Simulation summary

Task: estimate the HSE06 result for an O(F) center (next to 1 Hf and 1 Li) in Li₂CaHfF₈ [I4̄, #82] (1 in 32).
Answer: computed widest gap near the Fermi level 4.148 eV, computed gap between filled and empty levels 4.016 eV, net spin moment of the cell 1 μB and largest spin moment on one atom 0.831 μB

Task: estimate the HSE06 result for Fe substituting for Pt in Li2PtH6 [Fm-3m] (1 in 8) (remark: doubtful).
Answer: computed widest gap near the Fermi level 3.378 eV

Q: What does PBEsol give for a neutral Ca interstitial in Rb2CaCdF6 [Fm-3m] (40-atom cell)?
A: The computed widest gap near the Fermi level is 4.464 eV and the computed gap between filled and empty levels is 0.000 eV.

Task: estimate the PBEsol result for a neutral Rb vacancy in RbSnCl3 [R-3] (30-atom cell).
Answer: computed widest gap near the Fermi level 3.105 eV and computed gap between filled and empty levels 0.000 eV